Calculated properties

Crystal; Case; Functional; Remark; Transition level above valence band of amorphous La2O3 (+1/0) [eV]
H_i point defect near the interface of a-La2O3 on a-SiO2; 2.4 Å from interface 1 in a-SiO2, bonded to 1 O for q = +1 and to 1 Si for q = -1; DFT (r2SCAN); "one site in one model; a metastable level in HSE06; the same calculation in HSE06 missed its lab check"; 2.88